First-principles data

Within r²SCAN, ordered CuBS0.5Te0.5Se (C2) is found to have an electron effective mass of 0.37 m0.
Within DD-RSH-CAM, SiF3 (Fm-3m) is found to have a calculated electronic band gap of 8.4 eV.
Within PET-OMat-S+D3(BJ) (machine-learned potential), NbKS2 (P6_3/mmc) is found to have a heat of formation of -1.3 eV per atom.
Within MS-PBEl, Ni3Sb (I4/mmm) is found to have a DOS near E_F (about ±0.2 eV) of 0.739 states/eV per atom and an average v_F of 3.882 10⁵ m/s.
Within DD-RSH-CAM, Al2BP3 (P3m1) (uniaxial ε_[0001] = +3%, ε_⊥ = 0) is found to have a calculated electronic band gap of 1.7 eV.
Within WC, Mg4ZnSe5 (I4/m) is found to have an elastic stiffness c33 of 134.8 GPa, an elastic stiffness c44 of 41.93 GPa, a ν (Hill average) of 0.229, a longitudinal wave speed c_L in a polycrystal of 5.263 km/s, a polycrystalline transverse sound velocity of 3.120 km/s and an elastic Debye temperature θ_D of 376.8 K.
Within PBEsol, In2B2AsSb3 (Pmm2) (remark: without LO-TO splitting) is found to have a highest phonon wavenumber at q = 0 (without LO–TO splitting) of 505 cm⁻¹.
MnP-type WP (Pnma) (uniaxial [100] strain of +1%) was studied in PBEsol, where its DOS near E_F (about ±0.2 eV) equals 0.410 states/eV per atom, its strain energy E_s equals 1.228 meV atom⁻¹ and its uniaxial stress (+ tensile, − compressive) equals 2.535 GPa.